| Crystal | Symmetry | System | Functional | Calculated widest gap near the Fermi level [eV] | Calculated gap between filled and empty levels [eV] |
|---|---|---|---|---|---|
| Al2InScN4 | R-3m | P substituting for N (site 4 of 5), doped with 3.12% phosphorus | optB86b-vdW | 0.918 | 0.918 |